compound, space group, system, theory, electron affinity [eV]
GaSe2, -, 2D form, vdW-DF2, 4.24
BiTe2Br4, "P-1, No. 2", "2D form, 1 layer", HSE06+D3, 5.60
Cd2ZnSe3, "P3m1, No. 156", "(11-20) facet, 8.4 Å film", HISS, 3.86
WSb2S, "C2/m, No. 12", "(010) facet, 4.8 Å film", DFT (PBEsol), 3.94